{"compound": "C8H12N2NiO4S2", "space_group": "P21, No. 4", "method": "r2SCAN+rVV10", "per-atom electron population of the occupied N(2p) states": 3.7, "N 2p-band center vs. VBM (occupied states) [eV]": -6.09, "per-atom electron population of the occupied H(1s) states": 0.6, "H 1s-band center vs. VBM (occupied states) [eV]": -6.61, "per-atom electron population of the occupied Ni(3d) states": 8.3, "Ni 3d-band center vs. VBM (occupied states) [eV]": -1.58}
{"compound": "Ag3Cd2Cl8", "space_group": "C2/m, No. 12", "method": "r2SCAN+rVV10", "per-atom electron population of the occupied Ag(4d) states": 9.8, "Ag 4d-band center vs. VBM (occupied states) [eV]": -2.32, "per-atom electron population of the occupied Cd(4d) states": 10, "Cd 4d-band center vs. VBM (occupied states) [eV]": -7.57, "per-atom electron population of the occupied Cl(3p) states": 5.6, "Cl 3p-band center vs. VBM (occupied states) [eV]": -2.65}
{"compound": "La5CoAg", "space_group": "C2/c, No. 15", "method": "DFT (r2SCAN)", "per-atom electron population of the occupied Ag(4d) states": 9.7, "DOS-weighted average of E − EF over occupied Ag 4d states [eV]": -4.88}
{"compound": "La2Pt5Zn5", "space_group": "Pmmm, No. 47", "method": "DFT (r2SCAN)", "per-atom electron population of the occupied La(5d) states": 2.3, "DOS-weighted average of E − EF over occupied La 5d states [eV]": -2.95, "per-atom electron population of the occupied La(4f) states": 0.2, "DOS-weighted average of E − EF over occupied La 4f states [eV]": -2.46, "per-atom electron population of the occupied Pt(5d) states": 9.2, "DOS-weighted average of E − EF over occupied Pt 5d states [eV]": -3.28}
{"compound": "Ba6PdAs2N", "space_group": "P21/c", "method": "r2SCAN+rVV10", "per-atom electron population of the occupied Ba(5p) states": 6.0, "DOS-weighted average of E − EF over occupied Ba 5p states [eV]": -14.20, "per-atom electron population of the occupied Pd(4d) states": 9.7, "DOS-weighted average of E − EF over occupied Pd 4d states [eV]": -3.04, "per-atom electron population of the occupied As(4s) states": 1.8, "DOS-weighted average of E − EF over occupied As 4s states [eV]": -10.04}
{"compound": "Mg13Ag3", "space_group": "P-6m2", "method": "DFT (r2SCAN)", "per-atom electron population of the occupied Ag(4d) states": 9.9, "DOS-weighted average of E − EF over occupied Ag 4d states [eV]": -5.23}
{"compound": "K3Tl2US6", "space_group": "P-1, No. 2", "method": "r2SCAN+rVV10", "per-atom electron population of the occupied U(5f) states": 2.7, "U 5f-band center vs. VBM (occupied states) [eV]": -1.38, "per-atom electron population of the occupied S(3p) states": 4.6, "S 3p-band center vs. VBM (occupied states) [eV]": -2.06}
{"compound": "Cu3NiO(PO4)2", "space_group": "P21/c", "method": "r2SCAN+U", "per-atom electron population of the occupied Cu(3d) states": 9.2, "Cu 3d-band center vs. VBM (occupied states) [eV]": -3.31, "per-atom electron population of the occupied Ni(3d) states": 8.2, "Ni 3d-band center vs. VBM (occupied states) [eV]": -2.59, "per-atom electron population of the occupied P(3p) states": 1.0, "P 3p-band center vs. VBM (occupied states) [eV]": -5.72}